First-principles data

- Al$_2$VNb in P4/mmm, neutral missing vanadium atom, 32-atom cell: r2SCAN mean radial shift ⟨Δr⟩ of the defect's first neighbours (negative if inward) 0.001 Å, largest atomic shift in the host crystal 0.013 Å
- ordered In$_{0.4}$Al$_{0.6}$N in C2, neutral missing nitrogen atom (next to 2 Al), 30-atom cell: r2SCAN (remark: doubtful: the result may have an error that comes from the set-up or the analysis) mean radial shift ⟨Δr⟩ of the defect's first neighbours (negative if inward) 0.134 Å